Calculated properties

## InV₅C₂ (#71)
MACE-MPA-0 (machine-learned potential) results
shear modulus (Hill average): 74.93 GPa
Young's modulus (Hill average): 201.6 GPa
Poisson's ratio (Hill average): 0.345
longitudinal speed of sound in a polycrystal: 6.853 km/s
transverse speed of sound in a polycrystal: 3.330 km/s
elastic Debye temperature: 485.4 K

## ordered GaP₀.₇₅As₀.₁₂₅Sb₀.₁₂₅ (#38)
GFN1-xTB (tight binding) results
shear modulus (Hill average): 34.53 GPa
Young's modulus (Hill average): 88.11 GPa
Poisson's ratio (Hill average): 0.276
Vickers hardness (empirical estimate): 5.214 GPa

## ordered Cs₀.₂₅Rb₀.₇₅MgP (#107)
PET-OMat-S (machine-learned potential) results
shear modulus (Hill average): 16.05 GPa
Young's modulus (Hill average): 38.33 GPa
highest zone-centre vibration of the computed cell: 326.9 cm⁻¹
energy of mixing from CsMgP and RbMgP in the P4/nmm structure: 2.721 meV/atom
Poisson's ratio (Hill average): 0.194
longitudinal speed of sound in a polycrystal: 3.756 km/s

## Ni₇Pt₅ (#12)
SevenNet-0 (machine-learned potential) results
shear modulus (Hill average): 61.80 GPa
Young's modulus (Hill average): 171.5 GPa
Poisson's ratio (Hill average): 0.388
longitudinal speed of sound in a polycrystal: 4.771 km/s
transverse speed of sound in a polycrystal: 2.044 km/s
elastic Debye temperature: 292.7 K

## Mg2CdSc3Ta3 (Fmm2)
PET-OMat-S (machine-learned potential) results
shear modulus (Hill average): 26.63 GPa
Young's modulus (Hill average): 71.32 GPa
highest zone-centre vibration of the computed cell: 250.7 cm⁻¹
energy of mixing from MgScTa and CdScTa in the I4mm structure: -13.22 meV/atom
Poisson's ratio (Hill average): 0.339
longitudinal speed of sound in a polycrystal: 3.826 km/s

## Al₄Cr₃ (#139)
PET-OMat-S (machine-learned potential) results
shear modulus (Hill average): 82.47 GPa
Young's modulus (Hill average): 206.5 GPa
elastic constant C11: 228.9 GPa
elastic constant C12: 110.4 GPa
elastic constant C13: 103.8 GPa
elastic constant C33: 171.8 GPa

## Cd₃PbSe₄ (#6)
MACE-MPA-0+D3(BJ) (machine-learned potential) results
shear modulus (Hill average): 7.52 GPa
Young's modulus (Hill average): 20.51 GPa
Poisson's ratio (Hill average): 0.363

## PtPd6Au2 (C2/m)
MACE-MPA-0 (machine-learned potential) results
shear modulus (Hill average): 46.05 GPa
Young's modulus (Hill average): 125.7 GPa
Poisson's ratio (Hill average): 0.365
longitudinal speed of sound in a polycrystal: 3.916 km/s
transverse speed of sound in a polycrystal: 1.806 km/s
elastic Debye temperature: 240.2 K

## Pt₇MnGe₂ (#139)
MACE-MPA-0 (machine-learned potential) results
shear modulus (Hill average): 53.00 GPa
Young's modulus (Hill average): 145.1 GPa
elastic constant C11: 260.7 GPa
elastic constant C12: 174.3 GPa
elastic constant C13: 160.0 GPa
elastic constant C33: 188.9 GPa

## MgB₂GeO₆ (#148)
SevenNet-l3i5 (machine-learned potential) results
shear modulus (Hill average): 91.06 GPa
Young's modulus (Hill average): 226.6 GPa
elastic constant C11: 367.6 GPa
elastic constant C12: 104.2 GPa
elastic constant C13: 62.64 GPa
elastic constant C33: 202.9 GPa

## ordered Zn₁.₅Hg₀.₅GeTe₄ (#5)
PET-OMAD-S (machine-learned potential) results
shear modulus (Hill average): 19.39 GPa
Young's modulus (Hill average): 48.80 GPa
highest zone-centre vibration of the computed cell: 234.0 cm⁻¹
energy of mixing from Hg2GeTe4 and Zn2GeTe4 in the I-4 structure: 0.434 meV/atom
Poisson's ratio (Hill average): 0.259
longitudinal speed of sound in a polycrystal: 3.088 km/s

## ordered Y₄BiTe₀.₅S₂.₅ (#71)
SevenNet-0 (machine-learned potential) results
shear modulus (Hill average): 24.06 GPa
Young's modulus (Hill average): 65.53 GPa
highest zone-centre vibration of the computed cell: 276.2 cm⁻¹
energy of mixing from Y4BiTe3 and Y4BiS3 in the Cmmm structure: 63.33 meV/atom
Poisson's ratio (Hill average): 0.362
longitudinal speed of sound in a polycrystal: 4.341 km/s